Calculated properties

When the HP-bismuth oxide(10-10) surface (P31c) (slab: large) is calculated with the study of adsorption in HSE06+D4 (starting from r2SCAN's structures), the HSE06-D4 adsorption energy of OH is 1.44 eV.